First-principles data

According to optB88-vdW on rev-vdW-DF2 geometries, an ordered monolayer of the phosphonic acid C18H39O3P (R-PO(OH)2 → RPO3* + H2, R = octadecyl) on adsorbate-free Ag(111) surface (areal density 3.97 nm⁻², 2-molecule supercell) (remark: not checked against measurements) has a grafting energy per molecule from the vapour onto the ungrafted surface (favourable when negative) of -1.90 eV.